DFT results

With r2SCAN+rVV10, we obtain for gallium vanadium fluoride (GaVF6) [R-3, rhombohedral] a theoretical VBM–CBM gap of 1.1 eV. Calculations on potassium copper manganese fluoride (KCuMnF6) [C2/c, monoclinic] with r2SCAN+U yield a ρ of 3.31 g/cm^3. With r²SCAN, we obtain for technetium arsenide (TcAs) [Pnma, orthorhombic] a rigidity modulus of 85 GPa and an E-modulus of 224 GPa. With r2SCAN+U, we obtain for Li3Fe2P3O8 [Pm, monoclinic] a largest site-resolved magnetic moment of 3.29 μ_B, a magnetisation μ_0M of 0.00 T and a lowest energy among non-FM spin configurations, referenced to FM of -10 meV per magnetic atom. With an optimally tuned hybrid (PBE-based), we obtain for lithium scandium sulfide (LiScS2) [I4_1/amd, tetragonal] an offset of the lowest direct gap above the band gap, calculated with the optimally tuned hybrid of 0.00 eV, a tuned short-range Fock exchange fraction α of 30.1 % and a spread of the WF selected for tuning of 2.12 Å². With PBE0, we obtain for Lu4B2O9 [Cm, monoclinic] a theoretical VBM–CBM gap of 6.7 eV. With r²SCAN, we obtain for titanium chromium germanide (TiCrGe) [I4/mmm, tetragonal] a largest site-resolved magnetic moment of 2.81 μ_B, a magnetisation μ_0M of 0.00 T, an abs((N_↑ − N_↓)/(N_↑ + N_↓)) at E_F of 0.0 % and a lowest energy among non-FM spin configurations, referenced to FM of -281.1 meV per magnetic atom. With PBE, we obtain for Sr2MgRuO6 [I4/m] a ρ of 5.29 g/cm^3, an energy of cohesion of 5.16 eV atom⁻¹ and a Fermi-level density of states of 0.40 per eV per atom. Calculations on SrCaBr4 [R-3m] with vdW-DF3-opt2 yield a theoretical VBM–CBM gap of 4.2 eV. Calculations on cadmium palladium chloride (CdPdCl6) [R3, rhombohedral] with r2SCAN+rVV10 yield an enthalpy of formation of -0.9 eV atom⁻¹. Calculations on barium thorium molybdenum oxide (Ba2ThMoO6) [I4/m, tetragonal] with r²SCAN yield a net magnetic moment μ of 0.0 Bohr magnetons per atom. With PBE, we obtain for ThUCd6 intermetallic [P-6m2, hexagonal] a net magnetic moment μ of 0.0 Bohr magnetons per atom. Calculations on MnFe4Co2 intermetallic [R-3m, rhombohedral] with r²SCAN yield an enthalpy of formation of -0.1 eV atom⁻¹. Calculations on Ca2HgPb intermetallic [Fm-3m, cubic] with PBE yield a net magnetic moment μ of 0.0 Bohr magnetons per atom. With r²SCAN, we obtain for Sc2CO [R-3m] a rigidity modulus of 128.1 GPa and an E-modulus of 308 GPa. With r²SCAN, we obtain for Mg(ClO4)2 [P21/c] a theoretical VBM–CBM gap of 6.5 eV. With r2SCANh, we obtain for calcium zinc nitride (CaZn2N2) [P-3m1, trigonal] an enthalpy of formation of -0.5 eV atom⁻¹. Calculations on CsZr2F9 [P321] with PBE yield a ρ of 2.97 g/cm^3, an E_compound − E_competing phases of -10 meV/atom and an energy of cohesion of 5.57 eV atom⁻¹. Calculations on silver nickel cobalt fluoride (Ag2NiCoF6) [P2_1/c, monoclinic] with PBE yield a cell volume per atom of 13 A^3/atom. Calculations on Y3FeNi8 intermetallic [R-3m, rhombohedral] with r²SCAN yield an enthalpy of formation of -0.3 eV atom⁻¹. With PBE, we obtain for KBaVSe4 [P21/m] a ρ of 3.91 g/cm^3, an E_compound − E_competing phases of -51 meV/atom and an energy of cohesion of 3.91 eV atom⁻¹. With PBEsol, we obtain for Eu2PBr2 [P-3m1] a Hubbard-I f-to-conduction-band excitation energy of 1.5 eV. Calculations on lanthanum bismuth manganese oxide (LaBiMn2O6) [R3, rhombohedral] with PBE yield a net magnetic moment μ of 0.8 Bohr magnetons per atom. Calculations on potassium lithium vanadium oxide (K2LiVO4) [C2/m, monoclinic] with r²SCAN yield an enthalpy of formation of -2.4 eV atom⁻¹. With r²SCAN, we obtain for LaAsO3 [P2_1/m, monoclinic] a ρ of 6.13 g/cm^3, an E_compound − E_competing phases of -48 meV/atom and an energy of cohesion of 5.73 eV atom⁻¹. Calculations on Li4V5O8(AsO4)3 [Pm, monoclinic] with HSE06 yield a theoretical VBM–CBM gap of 3.1 eV. With HSE06, we obtain for sodium vanadium oxide (Na3VO4) [I-43m, cubic] a theoretical E_g^dir of 5.19 eV. Calculations on potassium zirconium nitride (KZr2N3) [I4/mmm, tetragonal] with PBE yield a net magnetic moment μ of 0.0 Bohr magnetons per atom. Calculations on ordered KTe0.5Se1.5 [P-3, trigonal] with r2SCAN+rVV10 (remark: the crystal is unstable) yield an energy liberated on incorporation of O2 of 4.27 eV per molecule. Calculations on sodium gold iodide (NaAuI4) [F222, orthorhombic] with PBE yield a net magnetic moment μ of 0.0 Bohr magnetons per atom. With r2SCAN+U, we obtain for cesium indium chromium chloride (Cs4InCrCl8) [I4/mmm, tetragonal] a ρ of 2.16 g/cm^3 and an E_compound − E_competing phases of 90 meV/atom. Calculations on thallium iron selenide (TlFeSe2) [C2/m, monoclinic] with r²SCAN yield a stabilization energy of the most stable spin configuration found, collinear or not, relative to the trial's own configuration of 0.0 meV per magnetic atom, an energy gain of noncollinear order at fixed geometry of 0.0 meV per magnetic atom, an energy gain of noncollinear order over the lowest collinear state of 0.0 meV per magnetic atom, a noncoplanar energy gain ΔE vs. the lowest collinear or coplanar spin arrangement of 0.0 meV per magnetic atom, a stabilisation of the most favourable collinear or non-collinear magnetic structure with respect to FM of 515 meV per magnetic atom and a magnetization allowing for noncollinear spins of 0.00 T.